Computed values

DFT-PBE run on Pd4GeSi (P-6), Zn substitutional on Ge (site 3 of 3), 1 in 6 finished: density of states N(E) averaged over approximately EF ± 0.4 eV = 0.289 states/eV per atom
WC run on AlCr2B2 MAB phase finished: density of states N(E) averaged over approximately EF ± 0.4 eV = 0.506 states/eV per atom
DFT-PBE run on tantalum (Im-3m), substitutional Mo atom, 1 in 32 finished: density of states N(E) averaged over approximately EF ± 0.4 eV = 1.248 states/eV per atom
DFT-PBEsol run on Mo3CrC2N2 (P-3m1) (remark: doubtful) finished: density of states N(E) averaged over approximately EF ± 0.4 eV = 0.387 states/eV per atom
PBE+D3(BJ) run on Hf2SSe2Te (P3m1), Cl substituting for S, 25% Cl (remark: doubtful) finished: density of states N(E) averaged over approximately EF ± 0.4 eV = 0.269 states/eV per atom
r²SCAN+rVV10 run on SrHfSb2 (R-3m) finished: density of states N(E) averaged over approximately EF ± 0.4 eV = 0.203 states/eV per atom
DFT-r2SCAN run on Cu3Au-type CdPt3, Pb substitutional on Cd, 1 in 8 finished: density of states N(E) averaged over approximately EF ± 0.4 eV = 0.771 states/eV per atom
DFT-PBE run on Ca3TiCBi2 (P-6m2) finished: density of states N(E) averaged over approximately EF ± 0.4 eV = 0.701 states/eV per atom
DFT-PBEsol run on CoNiSi (F-43m) (remark: doubtful) finished: density of states N(E) averaged over approximately EF ± 0.4 eV = 1.270 states/eV per atom, spin polarization near EF = -49.33 %
DFT-PBE run on Ag7Li (Fm-3m), Au substitutional on Ag (next to 12 Ag), 1 in 28 finished: density of states N(E) averaged over approximately EF ± 0.4 eV = 0.279 states/eV per atom
PBEsol+D3 run on In2CTe (R3m) finished: density of states N(E) averaged over approximately EF ± 0.4 eV = 0.047 states/eV per atom
DFT-PBE run on In2Bi (P63/mmc) finished: density of states N(E) averaged over approximately EF ± 0.4 eV = 0.428 states/eV per atom
DFT-PBE run on titanium monosulfide (P-6m2), neutral antisite Ti on the S sublattice, 36-atom cell finished: density of states N(E) averaged over approximately EF ± 0.4 eV = 0.504 states/eV per atom
DFT (LDA) run on ullmannite (nickel antimony sulfide) finished: density of states N(E) averaged over approximately EF ± 0.4 eV = 0.481 states/eV per atom
PBE+D3(BJ) run on MoTaS2Se2 (P-6m2), neutral antisite Se on the S sublattice, 24-atom cell (remark: doubtful) finished: density of states N(E) averaged over approximately EF ± 0.4 eV = 0.365 states/eV per atom
optB88-vdW run on ZrTiN2 (P-6m2), neutral N vacancy, 36-atom cell finished: density of states N(E) averaged over approximately EF ± 0.4 eV = 0.339 states/eV per atom